Computed values

Formula	Symmetry	System	Theory	Result
AsSeCl	P3m1	-	HSE06+D3	calculated smallest direct gap 1.889 eV
ZnGa₂SiAs₄	I4̄2m	(100) in-plane biaxial strain of +2%	HISS	calculated smallest direct gap 1.887 eV; energy relative to the unstrained cell 7.344 meV/atom; mean in-plane stress, positive in tension 2.624 GPa